Simulation summary

1. AlTi₂C in P6₃/mmc, hexagonal, Mo at the Ti position: RPBE on r2SCAN geometries (remark: not checked against measurements) dissolution energy of Mo with elemental bulk Mo and Ti as reference states 0.59 eV
2. low-density a-InGaZnO₄ model with ρ = 5.53 g·cm⁻³, Ga atom (neighbours O at 1.80, 1.81 and 1.85 Å; nearest metal In at 3.01 Å; 1.34 Å from the defect) at an O vacancy (charge +1; the missing O was bonded to 2 In and 1 Ga; nearest metals Ga at 1.3 Å, In at 1.9 Å, In at 2.7 Å, Ga at 3.3 Å and Zn at 3.6 Å): LAK on r2SCAN geometries (remark: not checked against measurements; a learned potential made the glass; the isotropic part lacks core polarization; this form is never the stable one in HSE06) isotropic ⁶⁹Ga hyperfine interaction A_iso 859 MHz, ⁶⁹Ga hyperfine tensor eigenvalue closest to zero 801 MHz, ⁶⁹Ga HFC tensor principal value of intermediate magnitude 804 MHz, ⁶⁹Ga HFC tensor principal value of greatest magnitude 972 MHz
3. a-HfO₂ with a surface OH coverage of 6.7 per nm², reaction O-H* + HfI4 → O-HfI3* + HI at a full inhibitor layer of acetylacetone (enol) (bound by Hacac + OH* → C5H7O2* + H2O; 3.3 per nm²), less one molecule per cell,, 1.19 nm² periodic slab, gas held at 10 Pa: transition-state theory on rev-vdW-DF2//r2SCAN+rVV10 (remark: not checked against measurements; an unconfirmed saddle; one patch of a glass that a learned potential made; the separated products may be too high; with estimated vibrations) log10 of the net rate per site in s⁻¹ at 150 °C, for this reaction in the absence of competing ones -3.2, log10 of the net rate per site in s⁻¹ at 250 °C, for this reaction in the absence of competing ones -3.0, log10 of the net rate per site in s⁻¹ at 350 °C, for this reaction in the absence of competing ones -2.7
4. quartz (silicon dioxide) in P3₂21, trigonal, P at the O position, charge 0, spin 1/2, about C1 symmetry, nucleus: O with 2 Si at 1.61 to 1.62 Å, 3.01 Å from the atom with the most spin: DD-PBE0 on HSE06 geometries ¹⁷O isotropic hyperfine coupling constant -8.21 MHz, anisotropic ¹⁷O hyperfine coupling constant b (A∥ = a + 2b) -2.85 MHz, C_Q(¹⁷O) -5.13 MHz, spin density integrated over the atom's Voronoi cell 0.020 electrons
5. Cu (copper) in Fm3̄m, cubic, unsupported Ø 1.35 nm nanowire with [100] axial orientation, made, 45 atoms/cell: r2SCAN (remark: not checked against measurements) excess energy with respect to bulk at 0 K 0.397 eV atom⁻¹, excess energy normalized by the nominal surface area at 0 K 1.88 J/m^2
6. Ti(0001) with one top-layer Ti atom replaced by Sb: rev-vdW-DF2 (remark: this method missed its lab check on pure metals; magnetic, but relaxed without spin) Sb-on-Ti defect formation energy E_f (chemical potentials: gas-phase SbH₃ − 3/2 H₂ for Sb, elemental solid for Ti) -4.34 eV
7. Al(CH₃)* → Al* + CH₃* on Rh(111): r2SCAN+rVV10//rev-vdW-DF2 (remark: the same calculation in rev-vdW-DF2 missed its lab check; the slab's lower magnetic state isn't used) transition-state energy relative to the adsorbed reactant 0.98 eV
8. C₆H₆/Mo(321): detailed balance with unit sticking on r2SCAN+rVV10//rev-vdW-DF2 (remark: the same calculation in rev-vdW-DF2 missed its lab check on binding energies) log10(k_d/s⁻¹) for desorption at 200 °C -13.5, log10(k_d/s⁻¹) for desorption at 300 °C -8.2, log10(k_d/s⁻¹) for desorption at 400 °C -4.5